DFT results

Al(C$_{2}$H$_{5}$)F$_{2}$ on Al-terminated D0₂₃-ZrAl$_{3}$(110); detailed balance with unit sticking on rev-vdW-DF2 (remark: this method missed its lab check on binding energies); log10 of the desorption rate constant in s⁻¹ (200 °C): -3.5; log10 of the desorption rate constant in s⁻¹ (300 °C): 0.2; log10 of the desorption rate constant in s⁻¹ (400 °C): 2.8
SiH$_{3}$N(CH$_{3}$)$_{2}$/ScSi(010) (Sc/Si-terminated, axis convention c < a < b); detailed balance with unit sticking on optB88-vdW//rev-vdW-DF2 (remark: the same calculation in rev-vdW-DF2 missed its lab check on binding energies; some starts fell apart, so it may be short-lived); log10 of the desorption rate constant in s⁻¹ (200 °C): 0.5; log10 of the desorption rate constant in s⁻¹ (300 °C): 3.7; log10 of the desorption rate constant in s⁻¹ (400 °C): 5.8
Al(CH3CH(CH2)CH3)2(hfac) adsorbed on Al/Cu-terminated η2-CuAl(001) (axes b < c < a), hfac: hexafluoroacetylacetonate; detailed balance with unit sticking on rev-vdW-DF2 (remark: this method missed its lab check on binding energies); log10 of the desorption rate constant in s⁻¹ (200 °C): -11.5; log10 of the desorption rate constant in s⁻¹ (300 °C): -5.9; log10 of the desorption rate constant in s⁻¹ (400 °C): -2.1
MeCpH adsorbed on Si-terminated ZrSi2(021) (axes c < a < b), MeCpH: 1-methylcyclopentadiene; detailed balance with unit sticking on optB88-vdW//rev-vdW-DF2 (remark: the same calculation in rev-vdW-DF2 missed its lab check on binding energies); log10 of the desorption rate constant in s⁻¹ (200 °C): 3.7; log10 of the desorption rate constant in s⁻¹ (300 °C): 6.3; log10 of the desorption rate constant in s⁻¹ (400 °C): 8.1
AlI adsorbed on the Al/Cu-terminated (101) surface of θ-CuAl$_{2}$; detailed balance with unit sticking on rev-vdW-DF2 (remark: this method missed its lab check on binding energies); log10 of the desorption rate constant in s⁻¹ (200 °C): -4.6; log10 of the desorption rate constant in s⁻¹ (300 °C): -1.1; log10 of the desorption rate constant in s⁻¹ (400 °C): 1.4
SiCl$_{3}$CH$_{3}$ on a tetragonal MoSi$_{2}$(110) surface terminated by both Mo and Si atoms; detailed balance with unit sticking on rev-vdW-DF2 (remark: this method missed its lab check on binding energies); log10 of the desorption rate constant in s⁻¹ (200 °C): -0.7; log10 of the desorption rate constant in s⁻¹ (300 °C): 2.2; log10 of the desorption rate constant in s⁻¹ (400 °C): 4.3
PF$_{3}$ adsorbate on Ni$_{2}$Al$_{3}$(10$\bar{1}$1), Al-terminated; detailed balance with unit sticking on RPBE//rev-vdW-DF2 (remark: the same calculation in rev-vdW-DF2 missed its lab check on binding energies; an adsorbate has partly split; some starts fell apart, so it may be short-lived); log10 of the desorption rate constant in s⁻¹ (200 °C): 4.1; log10 of the desorption rate constant in s⁻¹ (300 °C): 6.1; log10 of the desorption rate constant in s⁻¹ (400 °C): 7.6
CH$_{3}$CH(CH$_{3}$)NCHCHNC(CH$_{2}$)CH$_{3}$ on a NiSi(010) surface terminated by both Ni and Si atoms (indexed with b < a < c); detailed balance with unit sticking on rev-vdW-DF2 (remark: this method missed its lab check on binding energies); log10 of the desorption rate constant in s⁻¹ (200 °C): -22.4; log10 of the desorption rate constant in s⁻¹ (300 °C): -14.8; log10 of the desorption rate constant in s⁻¹ (400 °C): -9.5